Compound; Case; Functional; Remark; net Bader charge of the carbon atom in the ground state [e]; Bader charge of C with the core hole (hole charge included) [e]; Extra electrons in the adsorbate's Bader volumes with the core hole relative to the ground state (overestimate of charge transfer)
α-cristobalite SiO₂(101) slab with single (Q3) silanols at a coverage of 4.9 nm⁻²; "C atom (in C4H15HfN2O3Si; bonded to 3 H and N; C-N 1.45 Å) of the adsorbed product of the step Hf-O-H* + SiH(NMe2)3 → Hf-O-SiH(NMe2)2* + HNMe2 (earlier: HfCl4 binds at O-H and loses Cl as HCl, then H2O replaces the grafted group's Cl with OH, releasing HCl (three times)), coverage 0.61 × 10¹⁴ cm⁻²"; r2SCAN on r2SCAN+rVV10 geometries; the product may have lower forms; 0.40; -0.76; 0.05